DFT results

FeIr₄Zn (P4/mmm) was studied in PBEsol (remark: not the ground state), where its bulk modulus B equals 264 GPa.
Nb₃VMo₂Si₄ (Amm2) was studied in r2SCAN, where its ΔEf equals -0.55 eV atom⁻¹.
Within PBEsol+DMFT, Ba₃Ru₂O₇ (I4/mmm) is found to have a largest long-lived d-shell local moment in the paramagnetic state of 1.236 μB and a highest instantaneous on-site magnetic moment of the d electrons of 1.851 μB.
The (11-20) surface of CaIn2Ge2 (P-3m1) (4.4 Å film) was studied in PBEsol, where its calculated minimum vertical band gap equals 0.418 eV.